formula & symmetry & method & wavelength (dip in reflectance) [nm] & reflectance (dip in reflectance) [%] \\
\hline
RbPtGe$_{2}$ & No. 63 & DFT-r2SCAN & 620 & 43 \\
SrPt$_{2}$Al$_{3}$ & No. 12 & DFT-r2SCAN & 400 & 33 \\
Ag2Zn3 & R-3m & DFT-r2SCAN & 530 & 75 \\
Ir$_{2}$Al$_{5}$ & No. 194 & DFT-r2SCAN & 740 & 39 \\